First-principles data

formula  system  functional  remark  result
OH-terminated amorphous InGaZnO₄ (6.9 OH nm⁻²)  band of the rock of CH3 bonded to C (mixed with the C-C stretch of CH3 bonded to C; the highest in wavenumber of 3 such; one mode per cell) at the reacting site before the step O-SiH2(NHtBu)* + H2O → O-SiH2(OH)* + tBuNH2 (earlier: SiH2(NHtBu)2 binds at O-H and loses NHtBu as tBuNH2), cell area 1.2 nm²  DFT-PBEsol  not checked against measurements; one small patch, and a learned potential made the glass; rough, from few k-points  IR intensity per cell summed over both in-plane directions 26 km/mol
α-cristobalite SiO2(101) with 4.9 single silanols per nm²  band of the bend of OH bonded to Hf and Si (one mode per cell) at the reacting site after the step Hf-O-H* + SiH3(NiPr2) → Hf-O-SiH3* + HNiPr2 (earlier: HfCl4 binds at O-H and loses Cl as HCl, then H2O replaces the grafted group's Cl with OH, releasing HCl (three times)), 1.6 nm² cell  rev-vdW-DF2  not checked against measurements; the product may have lower forms  infrared intensity per cell for polarization perpendicular to the surface 8.6 km/mol